Q: What does DFT (LDA) give for a 2D sheet of HfTiSe2Te2 (Cm, #8) (3 ML)?
A: The work function is 5.29 eV.

Q: What does optB88-vdW give for a neutral Mo vacancy defect (next to 4 Ta and 4 W) in Ta3W2Mo4 (P-3m1, #164) (supercell of 36 atoms)?
A: The density of states within about 0.4 eV of the Fermi level is 0.576 states/eV per atom.

Q: What does LAK give for the (100) surface of Sc3InN4 (I4/mmm) (4.5 Å film)?
A: The ionization potential is 4.12 eV.

Q: What does DFT-r2SCAN give for V4Fe5Ga (P4/mmm, #123) (remark: doubtful)?
A: The net moment is 0.26 μB per atom.